Compound & Symmetry & System & Method & Result \\
\hline
monoclinic gadolinium oxide & - & -3.6% biaxial (001) strain at constant perpendicular cell length & PBEsol & mean distance to the nearest neighbour 2.217 Å; shortest distance from Gd to its first shell of neighbours 2.149 Å; longest distance from Gd to its first shell of neighbours 2.635 Å \\
Hf2VN3 & I4/mmm & in the Hf2ZrN3 lattice & PBEsol & mean distance to the nearest neighbour 2.185 Å; mean distance from the V site to its 6 nearest neighbours 2.255 Å \\
BaSrRu2O6 & Amm2 & sheared by +1.5% between the [001] and [010] axes & PBEsol & mean distance to the nearest neighbour 2.107 Å; shortest distance from Ba to its first shell of neighbours 2.651 Å; longest distance from Ba to its first shell of neighbours 2.713 Å \\
ZrSnS2Se2 & - & sheet, +2% biaxial strain in its plane & PBEsol & mean distance to the nearest neighbour 2.619 Å; height between the outermost atoms 3.163 Å; shortest distance from S to its first shell of neighbours 2.561 Å; longest distance from S to its first shell of neighbours 2.665 Å \\
ZnSnAsSb & R3m & uniaxially strained by +2% along [1-100], zero transverse strain & PBEsol & mean distance to the nearest neighbour 2.596 Å; shortest distance from As to its first shell of neighbours 2.502 Å; longest distance from As to its first shell of neighbours 2.598 Å \\
Ti4In2CN & P-3m1 & uniaxially strained by +3% along [11-20], zero transverse strain & PBEsol & mean distance to the nearest neighbour 2.314 Å; shortest distance from In to its first shell of neighbours 2.994 Å; longest distance from In to its first shell of neighbours 3.187 Å \\
ZrSnSe4 & - & 2D sheet & PBEsol & mean distance to the nearest neighbour 2.681 Å; height between the outermost atoms 3.195 Å; lattice constant a 3.718 Å; lattice constant b 6.664 Å; mean distance from the Zr site to its 6 nearest neighbours 2.686 Å \\
SnGeO4 & Pmn2_1 & -2.4% biaxial (001) strain at constant perpendicular cell length & PBE & mean distance to the nearest neighbour 1.935 Å; shortest distance from Sn to its first shell of neighbours 2.017 Å; longest distance from Sn to its first shell of neighbours 2.070 Å \\
Ge5S4Se6 & P-3m1 & +3.6% biaxial (0001) strain at constant perpendicular cell length & rev-vdW-DF2 & mean distance to the nearest neighbour 2.564 Å; shortest distance from S to its first shell of neighbours 2.511 Å; longest distance from S to its first shell of neighbours 2.522 Å \\
NiCu5Al2 & R-3m & -3% biaxial (11-20) strain at constant perpendicular cell length & PBEsol & mean distance to the nearest neighbour 2.396 Å; shortest distance from Ni to its first shell of neighbours 2.415 Å; longest distance from Ni to its first shell of neighbours 2.463 Å \\
Bi2Sb2Se3Te3 & Pm & -1.5% biaxial (001) strain at constant perpendicular cell length & PBE+D3(BJ) & mean distance to the nearest neighbour 2.897 Å; shortest distance from Bi to its first shell of neighbours 2.864 Å; longest distance from Bi to its first shell of neighbours 3.142 Å \\
LaAlSi & I4_1md & in the LaAlGe lattice & PBE & mean distance to the nearest neighbour 2.751 Å; mean distance from the Si site to its 3 nearest neighbours 2.500 Å \\
Pb5GeSi2 & Cm & in the Sn5GeSi2 lattice & r2SCAN & mean distance to the nearest neighbour 2.632 Å; mean distance from the Pb site to its 4 nearest neighbours 2.713 Å \\
PdNiZn2 & P4/mmm & uniaxially strained by +1.6% along [110], zero transverse strain & PBE & mean distance to the nearest neighbour 2.559 Å; shortest distance from Pd to its first shell of neighbours 2.645 Å; longest distance from Pd to its first shell of neighbours 3.058 Å \\
BaSrHfZrO6 & R-3m & uniaxially strained by +2% along [1-100], zero transverse strain & PBEsol & mean distance to the nearest neighbour 2.250 Å; shortest distance from O to its first shell of neighbours 2.070 Å; longest distance from O to its first shell of neighbours 2.112 Å \\
Ca2RuTaO6 & P4/mmm & in the Sr2RuTaO6 lattice & PBEsol & mean distance to the nearest neighbour 2.099 Å; mean distance from the Ca site to its 12 nearest neighbours 2.826 Å \\